{"compound": "AlN", "system": "Al-site Mo, q = +1, 2 unpaired spins", "method": "GGA-PBEsol", "molybdenum–nitrogen distance for the 3 closest nitrogen neighbors [Å]": 1.96, "Mo–N stretching force constant for the 3 nearest N neighbors [eV/Å²]": 14.0, "interatomic distance r(Mo–N) to the 4th closest N atom [Å]": 2.06, "Mo–N stretching force constant for the 4th nearest N atom [eV/Å²]": 8.3}
{"compound": "the gas-phase dissociation Fe(CO)4(PH3)⁺ → Fe(CO)4⁺ + PH3", "method": "ωB97M-V//ωB97X-D3(BJ)", "remark": "not checked against measurements; far from the other functionals; the double hybrid and the other functionals disagree; a ground state's spin is unsure", "E_diss at 0 K [eV]": 1.32}
{"compound": "SiO2 (amorphous, dried, strained exposed Si, 1.4 free OH/nm²)", "system": "reaction O-H* + Ru(tmm)(CO)3 → O-Ru(CO)3(tmm·H)* (Ru(tmm)(CO)3 = tricarbonyl(trimethylenemethane)ruthenium) at a full inhibitor layer of aniline (bound by aniline → C6H6N* + H*; 1.4 per nm²), less one molecule per cell,, in-plane cell area 1.45 nm², pressure of the gas 10 Pa", "method": "transition-state theory on ωB97M-V//r²SCAN+rVV10", "remark": "not checked against measurements; one patch of a glass that a learned potential made; the product can fall back, so it assumes a further step that takes 1 s; the slab has a lower form; with estimated vibrations", "log10 of the net rate per site in s⁻¹ at 150 °C, for this reaction in the absence of competing ones": -8.4, "log10 of the net rate per site in s⁻¹ at 250 °C, for this reaction in the absence of competing ones": -7.0, "log10 of the net rate per site in s⁻¹ at 350 °C, for this reaction in the absence of competing ones": -6.6}
{"compound": "near-interface oxygen vacancy in a-Al2O3/a-InGa3Zn2O8", "system": "5.1 Å into the amorphous Al2O3 from interface 2, total charge +1, reaction: H in the O vacancy → the vacancy + H on a nearby anion", "method": "r²SCAN", "remark": "one path at one site in one model; the products have a lower arrangement; not checked against measurements", "ETS − EFS [eV]": 0.13, "energy of reaction (final minus initial state) [eV]": 1.82}
{"compound": "a free-standing (110) film of 6 cation layers cut from tetragonal (P42/nmc) HfO2", "system": "indexed on a 3.6 × 3.6 × 5.2 Å cell, with 1 × (O added as a peroxide) on each face per 26 Å² cell", "method": "r²SCAN+rVV10", "remark": "not checked against measurements; it may have no barrier to the lower form; only metastable", "surface energy per unit area (mean of both faces, relative to the crystal and free O2 at 0 K) [J/m^2]": 2.13, "energy with respect to the bulk monoclinic (P21/c) phase and isolated O2 at 0 K [meV per cation]": 704.8, "ΔE above the lowest-energy configuration found for the same film [meV per cation]": 159, "absolute vacuum-level difference between the two surfaces [eV]": 0.00}
{"compound": "the Σ3 (111)[1-10] symmetric tilt grain boundary in fcc Cu", "system": "pulled along its normal at 0 K with the lateral lattice held, 12-site bicrystal 2.5 Å across at its narrowest with boundaries 12 Å apart, 450 eV cutoff, strain counted from the clean bicrystal's length, tension positive", "method": "RPBE", "normal component of stress at 18% extension [GPa]": 18.6, "normal component of stress at 18.75% extension [GPa]": 18.8}
{"compound": "Σ33 [11-2](714) symmetric tilt boundary in IrAl (CsCl structure)", "method": "r²SCAN", "r_void,max (void center to nearest nucleus) [Å]": 2.22}
{"compound": "SiFI3/CoSi(100) with mixed Co/Si termination", "method": "optB88-vdW//rev-vdW-DF2", "remark": "the same calculation in rev-vdW-DF2 missed its lab check on binding energies", "harmonic Gibbs free energy of adsorption at 10 Pa and 200 °C [eV]": -1.50, "harmonic Gibbs free energy of adsorption at 10 Pa and 300 °C [eV]": -1.23, "harmonic Gibbs free energy of adsorption at 10 Pa and 400 °C [eV]": -0.97}
{"compound": "amorphous Al2O3 surface bearing 7.2 OH groups per nm²", "system": "reaction O-H* + SiH2Cl2 → O-SiH2Cl* + HCl, 1.11 nm² supercell", "method": "optB88-vdW//r²SCAN+rVV10", "remark": "r2SCAN+rVV10 missed its lab check on barriers; one patch of a glass that a learned potential made; other bonds change too; the saddle covers only part of the step; the slab has a lower form", "apparent activation energy relative to the separated reactants [eV]": -0.88}
{"compound": "loss of one F ligand from Al(N(CH3)2)F2* to form Al(N(CH3)2)F* and F* on Al3Ta(110) with Al termination", "method": "rev-vdW-DF2", "length of the breaking Al-F bond in the transition state [Å]": 2.61, "abs(ν_imag) at the TS, rigid slab [cm⁻¹]": 113, "ZPE correction to the forward barrier [eV]": -0.03}
{"compound": "hydrogen–nitrogen neutral-atom pair in isolation", "system": "lowest potential curve found, separated-atom asymptote set to zero", "method": "scalar-relativistic Hartree-Fock", "remark": "not checked against measurements", "interaction energy at a separation of 0.25 Å [eV]": 141.9, "interaction energy at a separation of 0.3 Å [eV]": 96.28, "interaction energy at a separation of 0.35 Å [eV]": 66.03, "interaction energy at a separation of 0.4 Å [eV]": 45.38, "interaction energy at a separation of 0.45 Å [eV]": 31.04, "interaction energy at a separation of 0.5 Å [eV]": 20.95}
{"compound": "the gas-phase reaction B(NHtBu)3 → B(NHtBu)2 + NHtBu", "method": "ωB97M-V//PBE0-D3(BJ)", "remark": "not checked against measurements", "DH_298 (bond dissociation enthalpy) [kJ mol⁻¹]": 482.7, "ΔrG (298 K, 1 bar) [kJ mol⁻¹]": 417, "ΔrG (500 K, 1 bar) [kJ mol⁻¹]": 370, "ΔrG (700 K, 1 bar) [kJ mol⁻¹]": 324}
{"compound": "CH2CH2I adsorbed on Ir(111)", "method": "optB88-vdW//rev-vdW-DF2", "remark": "the same calculation in rev-vdW-DF2 missed its lab check", "E_form (ref. CH4(g), HI(g), H2(g)) [eV]": 0.40}
{"compound": "amorphous Si3N4 with 4.3 NH2 and 4.3 NH per nm²", "system": "surface Si atom (bonded to 4 N, and to O of the adsorbate; 1.7 Å below the adsorbate-free surface's top heavy atom) beside intact adsorbed O3, coverage 0.86 per nm²", "method": "r²SCAN ΔSCF on r²SCAN+rVV10 geometries", "remark": "its lab check passed, but had no case like this; one small patch, and a learned potential made the glass; the surface is metastable, as it has a lower form; at best metastable, as a reacted form is lower", "binding energy Eb of the silicon 2p3/2 level with respect to the vacuum level of the surface without adsorbates (calibrated to one measured line) [eV]": 105.62, "binding energy offset of the silicon 2p3/2 photoemission peak from the substrate's own peak [eV]": 0.38, "initial-state contribution to the Si 2p3/2 core-level shift relative to the substrate peak [eV]": 0.36, "final-state contribution to the Si 2p3/2 core-level shift relative to the substrate peak [eV]": 0.02}
{"compound": "bixbyite Y2O3", "system": "O-site N, charge 0, spin 1/2, about C1 symmetry, nucleus: Y with 5 O at 2.26 to 2.32 Å and 1 N at 2.29 Å, 2.29 Å from the atom with the most spin", "method": "DD-PBE0 on HSE06 geometries", "remark": "the isotropic part lacks core polarization", "⁸⁹Y Fermi contact coupling a_iso [MHz]": 8.19, "⁸⁹Y uniaxial hyperfine constant (A∥ − a_iso)/2 [MHz]": -0.22}
{"compound": "gaseous dimethyl sulfide (Me2S)", "system": "C atom (bonded to 3 H and S; one of 2 alike), one molecule in free space", "method": "PBEsol ΔSCF on r²SCAN+rVV10 geometries", "C 1s photoelectron peak position on a vacuum-referenced binding-energy scale calibrated with one experimental line [eV]": 291.23, "C 1s core-level shift with respect to C bound to 4 H atoms in gaseous CH4 [eV]": 0.39}
{"compound": "OH adsorbed on N-terminated ε-TaN(10-11)", "method": "rev-vdW-DF2", "Bader net charge Q_ads [e]": -0.65, "adsorption-induced work function change at a coverage of one adsorbate per 1.12 nm² [eV]": -0.24, "ω_max of the adsorbate (harmonic) [cm⁻¹]": 3624}
{"compound": "mono-H-terminated Si(100)-(2×1) (one H bonded to each dimer atom) following adsorption of 5.1 HF per nm²", "system": "removal of one surface atom as SiF3(g), 1.18 nm² surface cell", "method": "HSE06//r²SCAN+rVV10", "remark": "not checked against measurements; a rebuilt layer, which a real surface needn't reach; an upper bound", "energy cost of removal at the easiest site found, with any ligands abstracted from the surface [eV]": 2.82}
{"compound": "S vacancy near the interface of amorphous HfO2 on single-layer WS2", "system": "1.5 Å into the monolayer WS2 from interface 1, total charge 0, reaction: the S vacancy + H2 → 2 H on its cations", "method": "HSE06+D3(BJ) + transition-state theory with a kT/h prefactor", "remark": "one path at one site in one model; not checked against measurements", "log₁₀ of the forward reaction rate (s⁻¹) including zero-point energy at 125 °C": 5.5, "log₁₀ of the forward reaction rate (s⁻¹) including zero-point energy at 400 °C": 8.8, "decadic logarithm of the ZPVE-corrected rate constant of the reverse reaction in s⁻¹ at 125 °C": -2.5, "decadic logarithm of the ZPVE-corrected rate constant of the reverse reaction in s⁻¹ at 400 °C": 4.0}
{"compound": "amorphous In-Ga-Zn-O (In:Ga:Zn = 3:1:2)", "system": "In atom (bonded to 7 O; 3.87 Å from the defect) at an O vacancy (charge +2; the missing O was bonded to 2 In and 2 Zn; nearest metals Zn at 1.9 Å, In at 2.2 Å, In at 2.3 Å, Zn at 2.5 Å and In at 3.6 Å)", "method": "LAK on r²SCAN geometries", "remark": "such values missed their lab check, which had only other elements; a learned potential made the glass", "C_Q (e²qQ/h) of ¹¹⁵In [MHz]": -258}
{"compound": "gaseous MoOCl3", "system": "p = 10 Pa, p(N2) = 100 Pa", "method": "PBE0-D3(BJ)", "remark": "not checked against measurements; a ground state's spin is unsure", "equilibrium monomer fraction at 100 °C (log10, fraction of formula units)": -0.4, "equilibrium monomer fraction at 200 °C (log10, fraction of formula units)": 0.0, "equilibrium monomer fraction at 300 °C (log10, fraction of formula units)": 0.0, "equilibrium monomer fraction at 400 °C (log10, fraction of formula units)": 0.0}
{"compound": "crystalline Re(CO)5Br", "system": "molecular crystal, space group Pnma, Z = 4", "method": "rev-vdW-DF2", "remark": "this method missed its lab check on differences between like compounds; probably too high, as the crystal has no thermal expansion or disorder", "entropy change from crystal to vapour at 298 K and a pressure of 1 bar [J/(mol K)]": 206}
{"compound": "amorphous InGaZnO4 (cooled at 270 K/ps)", "system": "O atom (bonded to 1 In, 1 Ga and 2 Zn at 1.83 to 2.18 Å), defect-free, quenched sample 2", "method": "r²SCAN", "remark": "such values missed their lab check; a learned potential made the glass", "¹⁷O NMR quadrupolar coupling parameter C_Q [MHz]": 2.87, "asymmetry parameter of the nuclear quadrupole interaction": 0.80}
{"compound": "surface reaction CH3CH2C_ads → CH3CHC_ads + H_ads on single-crystal Ru(0001)", "method": "harmonic transition-state theory on RPBE//rev-vdW-DF2", "log10 k_fwd (s⁻¹) at 200 °C": 8.1, "log10 k_fwd (s⁻¹) at 300 °C": 8.9, "log10 k_fwd (s⁻¹) at 400 °C": 9.5, "log10 of the reverse rate constant in s⁻¹ at 300 °C, per site at unit coverages": 8.2}